Computed values

Crystal	Symmetry	Case	Functional	Remark	Result	experimental value
tetragonal BaCaTi2O6	P4mm, No. 99	-	DFT-PBE	doubtful	hole effective mass (harmonic mean over directions) 1.633 m₀	-
Na4Br3Cl	Pm-3m	at 0.5 GPa	BLYP	-	mean atomic volume 27.1 Å³/atom	-
orthorhombic HfTiO4 (hafnium titanate)	Pmmm, No. 47	+1% (001) biaxial strain	DFT-r2SCAN	-	avg. in-plane stress (+ = tension) 5.827 GPa	-
rhombohedral As2FeGaO6	R3, No. 146	-	MACE-MPA-0 (machine-learned potential)	-	lowest zone-center optical phonon frequency (negative if imaginary) 48.15 cm-1	-
GeSSe	-	2D sheet	DFT (LDA)	-	ΔHf -0.21 eV per atom	-
GeSb2Se4	-	sheet	HSE06@PBE	-	calculated bandgap 0.44 eV	-
monoclinic ZrNb3Si4	Pm, No. 6	-	RPBE	-	mean atomic volume 16.3 Å³/atom	-
monoclinic Hf3SnS8	P2/m, No. 10	-	PBE+D3(BJ)	-	Sn-site bond length averaged over the 6 nearest neighbours 2.574 angstrom	-
tetragonal MnFe2Pt9	P4/mmm, No. 123	-	PET-OMat-S (machine-learned potential)	without LO-TO splitting	highest-frequency Γ mode without LO–TO splitting 197 cm-1	-
orthorhombic Hf3Zr	Pmm2, No. 25	+2.4% (010) biaxial strain	DFT-PBEsol	-	mean density of states in a window of roughly ±0.2 eV centred on EF 0.807 states/eV per atom; average band velocity magnitude at EF 3.443 10⁵ m/s; E(ε) − E(0) 14.77 meV atom⁻¹; avg. in-plane stress (+ = tension) 4.452 GPa	-
TaNb2C3	Cmmm	-	DFT-PBEsol	-	ρ_calc 10.16 g/cm³; average nearest-neighbor distance ⟨dNN⟩ 2.215 angstrom; a 4.440 angstrom; unit cell dimension b 13.36 angstrom; lattice parameter c 4.440 angstrom; C-site bond length averaged over the 6 nearest neighbours 2.223 angstrom	-
hexagonal InGaS2	P-6m2, No. 187	with the lattice vectors of InGaSe2	PBE0	-	calculated bandgap 2.07 eV	-
trigonal Y2Al5BN8	P3m1, No. 156	-	DFT-PBE	-	mean atomic volume 11.9 Å³/atom	-
BaAl2HfO6	P4/mmm	-	DFT (LDA)	doubtful: it includes the strain energy of another functional's geometry	ΔHf -3.24 eV per atom	-
tetragonal LaVO2S	P4/mmm, No. 123	-	PET-OMat-S (machine-learned potential)	not the ground state	K0 125 GPa	-
monoclinic WCrAl8	C2/m, No. 12	-	DFT-PBE	-	ρ_calc 4.963 g/cm³; average nearest-neighbor distance ⟨dNN⟩ 2.663 angstrom; a 9.252 angstrom; unit cell dimension b 3.588 angstrom; lattice parameter c 9.111 angstrom; lattice angle β of the conventional cell 92.20 °	-
cubic VAg3	Pm-3m, No. 221	under uniaxial strain of +1% in the [111] direction	DFT (LDA)	-	total magnetic moment per atom 0.84 μB/atom	-
orthorhombic Ti2N2O	Cmc2_1, No. 36	-	DFT-HSE06	-	calculated Eg (direct) 3.328 eV	-
tetragonal InAlSb2	P-4m2, No. 115	-	SevenNet-l3i5 (machine-learned potential)	-	mean atomic volume 33.2 Å³/atom	-
tetragonal Ca4Ga2Mn2O11	P4/mmm, No. 123	-	PET-OMat-S (machine-learned potential)	not the ground state	C44 54.41 GPa	-
IrCo3GeSi3	R3	-	DFT-PBEsol	-	G_VRH 98.53 GPa; VRH Young's modulus 259.3 GPa; C11 357.6 GPa; C12 166.8 GPa; C13 165.8 GPa; C33 399.7 GPa	-
orthorhombic Pb2LaTaO6	Pmm2, No. 25	-	LAK	-	calculated bandgap 2.22 eV	-
tetragonal SrCaTi2O6	I-42m, No. 121	-	DFT-PBEsol	doubtful	hole effective mass (harmonic mean over directions) 1.843 m₀	-
orthorhombic Y2Sc4AlN7	Imm2, No. 44	under uniaxial strain of +1% in the [100] direction	DFT-PBE	-	E(ε) − E(0) 1.235 meV atom⁻¹; uniaxial stress σ (positive in tension) 3.383 GPa	-
Hf4ZrC2N3	Imm2	+0.5% biaxial strain in the (001) plane	DFT-PBE	-	mean density of states in a window of roughly ±0.2 eV centred on EF 0.269 states/eV per atom; E(ε) − E(0) 0.939 meV atom⁻¹; avg. in-plane stress (+ = tension) 2.723 GPa	-
purple plague (AuAl2)	Fm-3m	at 1.5 GPa	rSCAN	-	calculated bandgap 0.00 eV	AuAl2 (Fm-3m) at ambient pressure: band gap 0 eV (a metal, no gap)
tetragonal Li4OI2	I4/mmm, No. 139	-	DFT-PBEsol	-	ΔHf -1.59 eV per atom	-
HgCl2 (corrosive sublimate)	-	2D sheet	DFT-PBE	-	calculated bandgap 2.43 eV	-
VCo2Si	Fm-3m	-	DFT-r2SCAN	-	mean density of states in a window of roughly ±0.2 eV centred on EF 0.629 states/eV per atom; average band velocity magnitude at EF 2.351 10⁵ m/s; spin polarisation near the Fermi level 99.88 %; largest on-site spin moment 1.188 μ_B	-
monoclinic Pt3PdGeSi3	Pm, No. 6	-0.5% (010) biaxial strain	DFT-r2SCAN	-	mean density of states in a window of roughly ±0.2 eV centred on EF 0.226 states/eV per atom; E(ε) − E(0) 0.582 meV atom⁻¹; avg. in-plane stress (+ = tension) -1.251 GPa	-
rhombohedral CrNbCSi	R3m, No. 160	+1% (0001) biaxial strain	DFT-PBEsol	-	a 2.999 angstrom; lattice parameter c 18.99 angstrom; ρ_calc 6.231 g/cm³; average nearest-neighbor distance ⟨dNN⟩ 2.169 angstrom; d_min(Nb–first shell) 2.171 angstrom; maximum first-shell bond length around niobium 2.171 angstrom	-
cubic Li2InBi	Fm-3m, No. 225	under 2 GPa pressure	PET-OMat-S (machine-learned potential)	-	aggregate compressional wave velocity VP 3.264 km/s; transverse elastic wave velocity in the polycrystal 1.762 km/s; ΘD (elastic) 211.9 K	-